At the GGA-PBEsol level, Mn substituting for Zr in cubic trizirconium tetranitride (1 out of 12) (remark: doubtful: the moment doesn't fit the electron count, so bands are partly filled on this k-mesh) shows a net μ_spin per cell of 3.225 μB and a maximum local spin moment of 3.007 μB.